Calculated properties

Formula	Case	Method	Remark	Result
gas-phase abstraction pathway from Ta(CH$_{3}$)$_{3}$Cl$_{2}$ + Cl to Ta(CH$_{2}$)(CH$_{3}$)$_{2}$Cl$_{2}$ + HCl	-	ωB97M-V//ωB97X-D3(BJ)	this method missed its lab check on transition metals' reaction enthalpies	reaction enthalpy at 298 K -24.3 kJ/mol; Gibbs energy of reaction at 100 °C and 1 bar -38.8 kJ/mol; Gibbs energy of reaction at 200 °C and 1 bar -42.9 kJ/mol; Gibbs energy of reaction at 300 °C and 1 bar -47.0 kJ/mol; Gibbs energy of reaction at 400 °C and 1 bar -51.2 kJ/mol
AlN (0001) face with adsorbed fluorine (F/top-layer Al atomic ratio = 0.75)	C atom (in C2H5; bonded to 2 H and C, and to Al of the surface) of reacted ZnEt2 (split into C2H5Zn (on F) and C2H5 (on Al)), surface coverage 1.00 nm⁻²	PBEsol ΔSCF on r²SCAN+rVV10 geometries	its lab check passed, but had no case like this; the slab has an unscreened polarization field; the slab's own field lowers the top's lines by roughly 0.55 eV against the substrate's; other products may be lower	core-level C 1s binding energy (from the vacuum level of the adsorbate-free surface, calibrated to one measured line) 289.06 eV
the reaction HCl* → Cl* + H* on Ru/Si-terminated CsCl-type RuSi(110) precovered with 8.2 Cl per nm²	0.97 nm² cell	rev-vdW-DF2	this method missed its lab check on clean surfaces' barriers; the surface itself rearranges; the layer has a lower arrangement that the search missed; the layer rearranges into a higher form than its reference, and a lower one may exist; the search may have missed a lower arrangement of the layer	activation barrier from the adsorbed reactant 0.60 eV
argutite (germanium oxide)	vacancy-hydrogen pair ($\mathrm{Vac_{O}}$–$\mathrm{H_{i}}$), charge +1, atom: O with 3 Ge at 1.79 to 1.88 Å, 3.9 Å from the defect	HSE06 ΔSCF on r²SCAN geometries	such values missed their lab check; the H fills the vacancy	core-level O 1s binding-energy shift (relative to the perfect crystal) 0.80 eV